Calculated properties

formula, system, method, remark, energy relative to the bulk rock salt (Fm-3m) phase and free H2O at 0 K [meV per cation]
(100)-cut slab of B1-MgO (Fm-3m) with 8 cationic layers and vacuum on both sides, "2×2 cell, with 2 H2O taken up on each face per 35 Å² cell", PBEsol on r2SCAN+rVV10 geometries, not checked against measurements, 47.8